Within DFT-PBEsol, Hf1 S4 Sn1 (Pc, monoclinic) is found to have a mean distance from the Sn site to its 7 nearest neighbours of 2.763 Å.